Calculations on ZrRu2Sn (space group Fm-3m) (-1% biaxial strain in the (001) plane) with MS-PBEl yield a V/N of 16.4 Å³ per atom.
Calculations on ZrSn2S3Se3 (space group P3m1) (-0.75% uniaxial strain along [11-20]) with LDA yield a V/N of 22.9 Å³ per atom.
With MACE-MPA-0 (machine-learned potential), we obtain for Ag4PdSc (space group F-43m, no. 216) a lowest optical phonon frequency at Γ (imaginary shown as negative) of -40.28 cm^-1.
With PBEsol, we obtain for Sn2Zr (space group Cmcm, no. 63) a V/N of 22.4 Å³ per atom.